* BaCaGeS₄ (P2₁/m), substitutional N on the S site (NS) (site 1 of 3), 1 in 16: DFT (LDA) net μ_spin per cell 1 μB, maximum atom-resolved spin moment 0.452 μB